{"compound": "RaAsS3", "space_group": "C2/m", "method": "r²SCAN+rVV10", "net magnetization [μ_B/atom]": 0.00}
{"compound": "hexagonal ZnTiO3", "method": "vdW-DF3-opt2", "net magnetization [μ_B/atom]": 0.00}
{"compound": "CsHgScI6", "space_group": "F-43m", "method": "r²SCAN+rVV10", "net magnetization [μ_B/atom]": 0.00}
{"compound": "Sr2ScPd7P3", "space_group": "I-4m2", "method": "r2SCAN", "net magnetization [μ_B/atom]": 0.00}
{"compound": "BaOs2P2", "space_group": "I4/mmm", "method": "optB86b-vdW", "net magnetization [μ_B/atom]": 0.00}
{"compound": "BiCdO2I", "space_group": "I4mm", "method": "r²SCAN+rVV10", "net magnetization [μ_B/atom]": 0.00}
{"compound": "H2Si2O3", "space_group": "Fdd2", "method": "r2SCAN", "net magnetization [μ_B/atom]": 0.00}
{"compound": "Mg2ZnPN", "space_group": "P4/mmm", "method": "HSE06", "net magnetization [μ_B/atom]": 0.00}
{"compound": "Sr2PdH6", "space_group": "Fm-3m", "method": "r2SCAN", "remark": "the magnetic order is undecided", "net magnetization [μ_B/atom]": 0.00}
{"compound": "Li2BiSbO6", "space_group": "C2", "method": "r2SCAN", "net magnetization [μ_B/atom]": 0.00}
{"compound": "Ca4Al6O13", "space_group": "I-43m", "method": "r2SCAN", "net magnetization [μ_B/atom]": 0.00}
{"compound": "HfSb2", "space_group": "I4/mcm", "method": "r2SCAN", "net magnetization [μ_B/atom]": 0.00}